First-principles data

crystal & case & method & remark & result \\
\hline
N2* → 2 N* on the Al-terminated (100) surface of NiAl & - & RPBE//rev-vdW-DF2 & - & transition-state energy relative to the adsorbed reactant 0.85 eV; apparent activation energy relative to the gas-phase reactant 0.71 eV \\
cyclo[CH(SiI2)CHCHCHCH]* → Cp(ads) + SiI2* on the Si-terminated (110) surface of Mo5Si3 & - & rev-vdW-DF2 & this method missed its lab check & transition-state energy relative to the adsorbed reactant 0.92 eV \\
Co(CH2CHCH2)(CO)3* decomposition to Co(CH2CHCH)(CO)3* + H* over Co/Si-terminated CoSi(100) with 14.1 atoms/nm² of predeposited silicon & simulation cell of 1.56 nm² in the surface plane & optB88-vdW//rev-vdW-DF2 & the same calculation in rev-vdW-DF2 missed its lab check on clean surfaces' barriers; the surface itself rearranges & transition-state energy relative to the adsorbed reactant 1.01 eV \\
reaction Ni(CH2CHCH2)(Cp)* → Ni(cyclo[CCHCHCHCH])(CH2CHCH2)* + H* on Ni-terminated δ-Ni2Si(100) (axes b < a < c) precovered with 4.8 I per nm² & simulation cell of 1.05 nm² in the surface plane & optB88-vdW//rev-vdW-DF2 & the same calculation in rev-vdW-DF2 missed its lab check on clean surfaces' barriers; the layer rearranges into a higher form than its reference, and a lower one may exist & transition-state energy relative to the adsorbed reactant 1.88 eV; apparent activation energy relative to the gas-phase reactant 0.83 eV \\
reaction AlH(N(CH3)3)* → AlH* + N(CH3)3* on Al-terminated D023-ZrAl3(110) & - & optB88-vdW//rev-vdW-DF2 & the same calculation in rev-vdW-DF2 missed its lab check & transition-state energy relative to the adsorbed reactant 0.62 eV \\
the reaction Mo((CH3)3CN)2(N(CH3)2)2* → Mo((CH3)3CN)(N(CH3)2)2* + (CH3)3CN* on Mo(110) precovered with 9.1 CO per nm² & 1.75 nm² cell & rev-vdW-DF2 & this method missed its lab check on clean surfaces' barriers; the barrier may be far too high, as the path may not begin at the reactant's lowest pose; the layer rearranges into a higher form than its reference, and a lower one may exist; only an estimate, as no saddle converged & transition-state energy relative to the adsorbed reactant 3.16 eV; apparent activation energy relative to the gas-phase reactant 1.93 eV \\
surface reaction cyclo[CCH2CHCHCCHCHCH](ads) → cyclo[CCHCHCHCCHCHCH](ads) + H(ads) on Rh(100) & - & RPBE//rev-vdW-DF2 & - & transition-state energy relative to the adsorbed reactant 0.60 eV \\
reaction SiHC(CH3)(NCH3)2* → Me-amd* + SiH* on Ni(111) & Me-amd: N,N'-dimethylacetamidinate & r²SCAN+rVV10//rev-vdW-DF2 & the same calculation in rev-vdW-DF2 missed its lab check & transition-state energy relative to the adsorbed reactant 0.04 eV \\
detachment of the cod ligand from Pt(CH3)(cod)* on Pt(111), with cod staying adsorbed & cod: 1,5-cyclooctadiene & RPBE//rev-vdW-DF2 & - & transition-state energy relative to the adsorbed reactant 0.92 eV \\
the reaction C2H2* → 2 CH* on Al/Cu-terminated η2-CuAl(001) (axes b < c < a) & - & rev-vdW-DF2 & this method missed its lab check & transition-state energy relative to the adsorbed reactant 2.09 eV; apparent activation energy relative to the gas-phase reactant 0.04 eV \\
reaction Ir(hfac)(CO)2* → Ir(hfac)(CO)* + CO* on Ir(111) precovered with 5.6 NH per nm² & 1.61 nm² cell, hfac: hexafluoroacetylacetonate & optB88-vdW//rev-vdW-DF2 & the same calculation in rev-vdW-DF2 missed its lab check on clean surfaces' barriers; the layer rearranges into a lower form than its reference; the layer has a lower arrangement that the search missed; the barrier may be too high, as the path starts above the reactants' lowest state; counts from the reactant's rearranged layer; the top may be too high, as its layer is in a higher form than the reactant's; the search may have missed a lower arrangement of the layer & transition-state energy relative to the adsorbed reactant 0.80 eV \\
SiH2I* ⟶ SiH2* + I* on the Si-terminated ZrSi2(021) surface (c < a < b) & - & RPBE//rev-vdW-DF2 & a pose with a barely broken bond is lower & transition-state energy relative to the adsorbed reactant 0.46 eV \\
the reaction CH3OH* → CH2OH* + H* on Ru(0001) precovered with 1.3 cod per nm² & 1.59 nm² cell, cod: 1,5-cyclooctadiene & r²SCAN+rVV10//rev-vdW-DF2 & the same calculation in rev-vdW-DF2 missed its lab check on clean surfaces' barriers & transition-state energy relative to the adsorbed reactant 0.79 eV; Ea,rev (from separately adsorbed products) 1.15 eV \\
decomposition of chemisorbed or physisorbed CH2C(O)CHC(CH2)O to surface-bound CH2C(O)CHC(CH)O and H on Al/Ru-terminated RuAl(110) & - & RPBE//rev-vdW-DF2 & - & transition-state energy relative to the adsorbed reactant 0.22 eV \\
the reaction CH2C(O)CHC* → CH2CCHC* + O* on Al-terminated Ni2Al3(10-11) & - & rev-vdW-DF2 & this method missed its lab check & transition-state energy relative to the adsorbed reactant 1.35 eV \\
reaction Al(CH3CH(CH2)CH3)(acac)* → Al(acac)* + CH3CH(CH2)CH3* on Al/Cu-terminated θ-CuAl2(101) & acac: acetylacetonate & RPBE//rev-vdW-DF2 & - & transition-state energy relative to the adsorbed reactant 1.12 eV \\
fragmentation of surface-bound SiH3CH3 into CH3 and SiH3 adsorbates on Si-terminated NbSi2(10-12) after preadsorption of 6.5 × 10¹⁴ Br atoms/cm² & simulation cell of 1.53 nm² in the surface plane & RPBE//rev-vdW-DF2 & the surface itself rearranges; an adsorbed state may be short-lived; the layer rearranges into a higher form than its reference, and a lower one may exist; the reactant is unbound in this method, so this means little & transition-state energy relative to the adsorbed reactant 2.41 eV \\
ScBr3* decomposition to ScBr2* + Br* over Al/Sc-terminated Al3Sc(111) with 10.3 atoms/nm² of predeposited scandium & simulation cell of 1.16 nm² in the surface plane & rev-vdW-DF2 & this method missed its lab check on clean surfaces' barriers; an adsorbed state may be short-lived; it may split as it lands & transition-state energy relative to the adsorbed reactant 0.29 eV \\
reaction SiH2I2* → SiH2I* + I* on Si-terminated PtSi(011) (axes b < a < c) precovered with 17.7 Pt per nm² & simulation cell of 1.58 nm² in the surface plane & optB88-vdW//rev-vdW-DF2 & the same calculation in rev-vdW-DF2 missed its lab check on clean surfaces' barriers; an adsorbed state may be short-lived; it may split as it lands; the saddle is mainly another motion than the bond's breaking; further bonds break past the saddle & transition-state energy relative to the adsorbed reactant 0.17 eV \\
the reaction [CH3][N]1[Si]2[N]([CH3])[C]12[CH3]* → cyclo[C(CH3)(NCH3)N(CH3)Si]* on Ni/Si-terminated NiSi(010) (axes b < a < c) & - & optB88-vdW//rev-vdW-DF2 & the same calculation in rev-vdW-DF2 missed its lab check; further bonds break past the saddle & transition-state energy relative to the adsorbed reactant 0.31 eV \\
reaction chd* → cyclo[CH2CHCHCHCHCH]* + H* on Si/Ti-terminated Ti5Si3(0001) & chd: 1,3-cyclohexadiene & RPBE//rev-vdW-DF2 & the program warned about an electronic state & transition-state energy relative to the adsorbed reactant 0.78 eV; apparent activation energy relative to the gas-phase reactant -0.14 eV \\
reaction SiH3N(CH3)2* → SiH2N(CH3)2* + H* on Si-terminated IrSi(011) (axes b < a < c) precovered with 19.1 Ir per nm² & simulation cell of 1.57 nm² in the surface plane & RPBE//rev-vdW-DF2 & it may split as it lands; the saddle is mainly another motion than the bond's breaking & transition-state energy relative to the adsorbed reactant 0.13 eV \\
the reaction Hf(NH)Br3* → Hf(NH)Br2* + Br* on Hf/N-terminated HfN(100) & - & r²SCAN+rVV10//rev-vdW-DF2 & the same calculation in rev-vdW-DF2 missed its lab check & transition-state energy relative to the adsorbed reactant 0.75 eV \\
reaction AlH3(N(CH3)3)* → AlH3* + N(CH3)3* on Al-terminated γ-TiAl(110) precovered with 17.5 Al per nm² & simulation cell of 1.37 nm² in the surface plane & r²SCAN+rVV10//rev-vdW-DF2 & the same calculation in rev-vdW-DF2 missed its lab check on clean surfaces' barriers; the slab's lower magnetic state isn't used & transition-state energy relative to the adsorbed reactant 1.07 eV; apparent activation energy relative to the gas-phase reactant -0.50 eV; ETS(covered) − ETS(clean), both relative to the gas phase 0.52 eV \\